Calculated properties

Calculations on TlNb3O6 in R-3 with r2SCAN+rVV10 yield a net magnetization of 0.00 T.